DFT results

InTe (indium(II) telluride), 2D sheet; HSE06; EA: 3.6 eV